Simulation summary

[DFT (PBEsol)] tetragonal ordered CuI₀.₅Cl₀.₅ in P4̄m2: S-wave velocity of the polycrystalline material = 1.579 km/s, θ_D^el = 188.7 K
[DFT (PBEsol)] α-magnesium dihydride in P4₂/mnm, uniaxial [110] strain of +0.5%: S-wave velocity of the polycrystalline material = 4.748 km/s, θ_D^el = 725.8 K
[DFT (PBEsol)] 2H-aluminium phosphide: S-wave velocity of the polycrystalline material = 4.338 km/s, θ_D^el = 526.5 K [experiment: AlP (F-43m): Debye temperature 687 K (300 K)]
[DFT (PBEsol)] trigonal GaBP₂ in P3m1, (0001)-plane biaxial strain: +3%: S-wave velocity of the polycrystalline material = 4.517 km/s, θ_D^el = 583.6 K
[DFT (PBEsol)] GeSi3 in P3m1, -0.5% uniaxial strain along [0001]: S-wave velocity of the polycrystalline material = 4.312 km/s, θ_D^el = 519.3 K
[PET-OMAD-S (machine-learned potential)] cubic ordered Zn₀.₇₅Cd₀.₂₅Te in P4̄3m: S-wave velocity of the polycrystalline material = 1.942 km/s, θ_D^el = 209.0 K
[DFT (PBEsol)] tetragonal ordered AlP₀.₇₅As₀.₂₅ in P4̄m2: S-wave velocity of the polycrystalline material = 4.030 km/s, θ_D^el = 483.8 K
[DFT (PBE)] tetragonal CaMgS₂ in P4/mmm: S-wave velocity of the polycrystalline material = 4.096 km/s, θ_D^el = 490.8 K